Calculated properties

At the DD-PBE0 level, H_i in amorphous InGaZnO4 generated with a cooling rate of 270 K/ps (sample #4 (168 atoms), Fermi level at the CBM, relative to ½H2) (remark: a learned potential made the glass; the activation energy is too high, to judge by measurements; the highest saddle's energy is only estimated) shows an E_form,min + E_mig (long-range), charge +1 of 0.62 eV. According to HISS, hydrogen interstitial (H_i) in a-In-Ga-Zn-O with In:Ga:Zn = 4:2:3 (mean over samples, Fermi level at the conduction band minimum, against ½H2) (remark: a learned potential made the glass; the activation energy is too high, to judge by measurements) has an E_form,min + E_mig (long-range), charge +1 of 0.55 eV. At the hybrid DFT (HSE06) level, hydrogen interstitial (H_i) in a-In-Ga-Zn-O with In:Ga:Zn = 1:1:4 (sample #1 (156 atoms), Fermi level at the CBM, relative to ½H2) (remark: a learned potential made the glass; the activation energy is too high, to judge by measurements) shows an E_form,min + E_mig (long-range), charge +1 of 0.31 eV. According to DD-PBE0, a-In-Zn-O (In:Zn = 1:5) containing an H_i defect (sample #6 (150 atoms), Fermi level at the CBM, relative to ½H2) (remark: a learned potential made the glass; the activation energy is too high, to judge by measurements; the highest saddle's energy is only estimated) has an E_form,min + E_mig (long-range), charge +1 of 0.31 eV. According to hybrid DFT (HSE06), missing oxygen atom in amorphous In-Zn oxide with an In-to-Zn atomic ratio of 2:1 (sample #2 (168 atoms), Fermi level at the CBM, relative to ½O2) (remark: a learned potential made the glass; not checked against measurements) has an E_form,min + E_mig (long-range), charge +2 of 2.11 eV. According to DD-PBE0, hydrogen interstitial (H_i) in a-In-Ga-Zn-O with In:Ga:Zn = 5:1:6 (sample #2 (162 atoms), Fermi level at the CBM, relative to ½H2) (remark: a learned potential made the glass; the activation energy is too high, to judge by measurements) has an E_form,min + E_mig (long-range), charge +1 of 0.23 eV. According to HISS, interstitial H in amorphous Ga-Zn oxide (Ga:Zn = 1:2) (156-atom sample no. 7, Fermi level at the conduction band minimum, against ½H2) (remark: a learned potential made the glass; the activation energy is too high, to judge by measurements) has an E_form,min + E_mig (long-range), charge +1 of 1.00 eV. At the DD-PBE0 level, a-In-Ga-O (In:Ga = 2:1) containing an H_i defect (sample #5 (180 atoms), Fermi level at the CBM, relative to ½H2) (remark: a learned potential made the glass; the activation energy is too high, to judge by measurements) shows an E_form,min + E_mig (long-range), charge +1 of 0.33 eV. According to HSE06 (relaxed in HSE06), a-In-Ga-O (In:Ga = 1:1) containing an H_i defect (sample #3 (180 atoms), Fermi level at the CBM, relative to ½H2) (remark: a learned potential made the glass; the activation energy is too high, to judge by measurements) has an E_form,min + E_mig (long-range), charge +1 of 0.44 eV. At the HSE06 (relaxed in HSE06) level, missing oxygen atom in amorphous In-Zn oxide with an In-to-Zn atomic ratio of 1:2 (mean over samples, Fermi level at the conduction band minimum, against ½O2) (remark: a learned potential made the glass; not checked against measurements) shows an E_form,min + E_mig (long-range), charge +2 of 2.89 eV. At the DFT (r2SCAN) level, missing oxygen atom in amorphous In-Ga oxide with an In-to-Ga atomic ratio of 1:2 (mean over samples, Fermi level at the conduction band minimum, against ½O2) (remark: a learned potential made the glass; not checked against measurements) shows an E_form,min + E_mig (long-range), charge +2 of 3.59 eV. According to hybrid DFT (HSE06), missing oxygen atom in amorphous Ga-Zn oxide with an Ga-to-Zn atomic ratio of 1:1 (sample #2 (162 atoms), Fermi level at the CBM, relative to ½O2) (remark: a learned potential made the glass; not checked against measurements; corrected for the glass's own relaxation) has an E_form,min + E_mig (long-range), charge +2 of 4.51 eV. At the HSE06 (relaxed in HSE06) level, missing oxygen atom in amorphous In-Ga oxide with an In-to-Ga atomic ratio of 1:5 (sample #1 (180 atoms), Fermi level at the CBM, relative to ½O2) (remark: a learned potential made the glass; not checked against measurements) shows an E_form,min + E_mig (long-range), charge +2 of 4.59 eV. According to HSE06 (relaxed in HSE06), an O vacancy in amorphous In-Ga-Zn oxide (In:Ga:Zn = 1:3:6) (154-atom sample no. 6, Fermi level at the conduction band minimum, against ½O2) (remark: a learned potential made the glass; not checked against measurements; corrected for the glass's own relaxation) has an E_form,min + E_mig (long-range), charge +2 of 3.74 eV. According to DFT (r2SCAN), hydrogen interstitial (H_i) in a-In-Ga-Zn-O with In:Ga:Zn = 3:1:2 (mean over samples, Fermi level at the conduction band minimum, against ½H2) (remark: a learned potential made the glass; the activation energy is too high, to judge by measurements) has an E_form,min + E_mig (long-range), charge +1 of -0.17 eV. According to hybrid DFT (HSE06), hydrogen interstitial (H_i) in a-In-Ga-Zn-O with In:Ga:Zn = 2:1:3 (sample #1 (162 atoms), Fermi level at the CBM, relative to ½H2) (remark: a learned potential made the glass; the activation energy is too high, to judge by measurements) has an E_form,min + E_mig (long-range), charge +1 of 0.11 eV.